First-principles data

When delafossite CuScO2 in R-3m is calculated with DFT (PBEsol), the B0 is 149 GPa.